crystal  system  method  remark  result
the aqueous oxidation of the Ge-Ge bond of GeH(GeH3)2-GeH3 (a cluster model of germanium) by H2O2 with HCl  3 further explicit waters, etchant at 1 mol/L, its parts already together, one-step oxidation  PBE0-D3(BJ)/SMD//B3LYP-D4  this method missed its lab check; the change with temperature is unreliable; ωB97M-V's barriers for Ge and SiGe are far above those from measured etch rates  log10 of the Eyring rate per bond in s⁻¹ (80 °C, 1 mol/L of preassociated etchant) -8.1
the aqueous cleavage of the Si-Cl bond of Si(SiH3)3-Cl (a cluster model of silicon after a halogen's etch) by water  no further explicit waters, etchant at 1 mol/L, direct path with no adduct  DLPNO-CCSD(T)/CBS//B3LYP-D4 plus ωB97M-V/SMD solvation  this method missed its lab check; the change with temperature is unreliable  log10 of the Eyring rate per bond in s⁻¹ (80 °C, in pure water) -4.8; log10 of the Eyring rate per bond in s⁻¹ (160 °C, in pure water) -2.3
the aqueous cleavage of the Si-Si bond of SiH(OSiH3)2-SiH3 (a cluster model of silicon's native oxide) by acid hydrolysis with H3O⁺  3 further explicit waters, etchant at 1 mol/L, direct path with no adduct  PBE0-D3(BJ)/SMD//B3LYP-D4  this method missed its lab check; the change with temperature is unreliable; probably too high, as the hydronium must stay beside the bond  log10 of the Eyring rate per bond in s⁻¹ (80 °C, 1 mol/L of etchant) -12.3; log10 of the Eyring rate per bond in s⁻¹ (160 °C, 1 mol/L of etchant) -9.6
acidic H₃O⁺-promoted hydrolysis of GeH₂(OH)-GeH₃ in water breaking the Ge-Ge bond (cluster model of Ge)  3 further explicit waters, etchant at 1 mol/L, direct path with no adduct  ωB97M-V/C-PCM//B3LYP-D4  this method missed its lab check; the change with temperature is unreliable; probably too high, as the hydronium must stay beside the bond; ωB97M-V's barriers for Ge and SiGe are far above those from measured etch rates  log10 of the Eyring rate per bond in s⁻¹ (80 °C, 1 mol/L of etchant) -18.1; log10 of the Eyring rate per bond in s⁻¹ (160 °C, 1 mol/L of etchant) -14.1